DFT-LDA predicts that the (110) surface of MgZnO2 (P4/mmm) (4.2 Å film) has a CBM depth below vacuum of 3.10 eV. rev-vdW-DF2 predicts that the (110) surface of zinc-blende InSb (F-43m) (6.9 Å film) has a CBM depth below vacuum of 4.52 eV. As measured, the (110) surface of InSb (F-43m) has an electron affinity of 4.59 eV (single crystal, (110) face, photoelectric threshold minus gap). HSE06@PBE predicts that the (1 0 0) GaInP2 surface (Pmn21) (4.0 Å film) has a CBM depth below vacuum of 3.43 eV. HSE06 hybrid DFT predicts that a sheet of SnPtSSe3 (Pm) (1 layer) (remark: doubtful) has a CBM depth below vacuum of 4.40 eV. r²SCAN+rVV10 predicts that a nanosheet of Sn2SeS3 (P-3m1) (3 layers) has a CBM depth below vacuum of 5.28 eV. DFT (PBEsol) gives a (001) film of Li4NH (about 10 Å thick, with Cu for the outermost Li) a CBM depth below vacuum of 4.03 eV. DFT (PBEsol) predicts that the (11-20) surface of Sn2GeSi (R3m) (4.3 Å film, hydrogen-capped) has a CBM depth below vacuum of 3.35 eV. r2SCAN meta-GGA predicts that the (11-20) surface of CdHgTe2 (P3m1) (6.9 Å film) has a CBM depth below vacuum of 3.80 eV. DFT-LDA predicts that a (110) film of HgSe (about 9 Å thick, with Te for the outermost Se) has a CBM depth below vacuum of 4.42 eV. HSEsol gives a sheet of ZrAsBr (P3m1) (2 layers) (remark: doubtful) a CBM depth below vacuum of 3.42 eV. HSE06@PBE predicts that the (001) surface of gamma-TeO2 (P212121) (8.8 Å film) has a CBM depth below vacuum of 3.76 eV. RPBE gives the (0 1 0) AlInCu2O4 surface (C2/m) (6.1 Å film) a CBM depth below vacuum of 3.96 eV. DFT (PBEsol) predicts that a nanosheet of Ga6Te3SeS2 (remark: doubtful) has a CBM depth below vacuum of 4.58 eV. HSE03 predicts that the (11-20) GaInSb2 surface (P3m1) (9.1 Å film) has a CBM depth below vacuum of 3.72 eV. PBE+D3 gives a (1 1 0) slab of stishovite (SiO2) (P42/mnm) (12.0 Å film) a CBM depth below vacuum of 4.18 eV. In experiments on SiO2 (phase not stated), the electron affinity is 0.9 eV. DFT-LDA predicts that the (11-20) InZnScO4 surface (R3m) (8.6 Å film) has a CBM depth below vacuum of 4.15 eV. r2SCAN meta-GGA gives the (11-20) surface of Hg2SeTe (R3m) (9.1 Å film) a CBM depth below vacuum of 4.42 eV. DFT (PBE) predicts that the (0 1 0) M-TaYO4 surface (C2/c) (16.6 Å film) has a CBM depth below vacuum of 3.54 eV. SCAN gives the (1 1 0) GeSiO4 surface (I41md) (4.3 Å film) a CBM depth below vacuum of 5.40 eV. DFT (PBE) predicts that the (1 1 0) TaAlO4 surface (C2/m) (10.9 Å film) has a CBM depth below vacuum of 3.23 eV.